Computed values

Formula & Case & Theory & Effective coordination number of Ce & Mean bond length of cerium atoms [Å] & Effective coordination number of Zr & Mean bond length of zirconium atoms [Å] & Effective coordination number of O & Mean bond length of oxygen atoms [Å] \\
\hline
Pca2₁ ZrO$_2$ with 6.25% Ce on the cation sites & on a (001) polar-phase template at +3% epitaxial strain, in its own energetically favored orientation, one Zr$_{30}$Ce$_2$O$_{64}$ quasirandom configuration & r2SCAN+rVV10 & 6.6 & 2.283 & 6.4 & 2.155 & 3.2 & 2.161 \\